the (11-22) HfSe surface (P-6m2) was studied in r2SCAN+rVV10, where its surface energy γ equals 1.82 J/m².
K<sub>16</sub>Na<sub>16</sub>PbO<sub>48</sub>Te<sub>15</sub> (P3) (without spin polarization) was studied in r2SCAN meta-GGA, where its calculated band gap equals 2.59 eV.
Within r2SCAN+rVV10, Ag<sub>2</sub>SiSe<sub>3</sub> (Cmc2<sub>1</sub>) is found to have a cell volume per atom of 24.2 Å³ per atom.
the (0001) AlCr<sub>2</sub>TiC<sub>2</sub> surface (P6<sub>3</sub>/mmc) was studied in r2SCAN meta-GGA, where its surface energy γ equals 2.29 J/m².
Within r2SCAN meta-GGA, AlNi<sub>6</sub>Mn (P4/mmm) is found to have a cell volume per atom of 11.1 Å³ per atom.
Within r2SCAN meta-GGA, the (10-1) CrV<sub>3</sub>C surface (C2/m) (without spin polarization) is found to have a WF of 3.75 eV.
W<sub>2</sub>SmLiO<sub>8</sub> (I-4) was studied in r2SCAN meta-GGA (remark: 4f moments left out), where its total magnetic moment per atom equals 0.00 Bohr magnetons per atom.
Within r2SCAN meta-GGA, CoZr<sub>2</sub>Sc (Pnma) is found to have a bulk elastic modulus of 96 GPa.
The (100) surface of ZrSiO4 (I41/amd) (sites: 1) was studied in the study of adsorption in the RPA (on RPBE's orbitals and r2SCAN's structures), where its ΔE<sub>ads</sub> of CO at the RPA level equals -0.42 eV.
Within r2SCAN meta-GGA, Ni<sub>3</sub>Co<sub>2</sub>Th (Cmmm) is found to have an enthalpy of formation of -0.24 eV per atom.
the (310) Y<sub>2</sub>CaO<sub>4</sub> surface (Fd-3m) was studied in r2SCAN meta-GGA, where its surface energy γ equals 1.35 J/m².
Within r2SCAN+rVV10, Sn<sub>5</sub>Ti<sub>3</sub>S<sub>12</sub> (Pm) is found to have an enthalpy of formation of -0.96 eV per atom.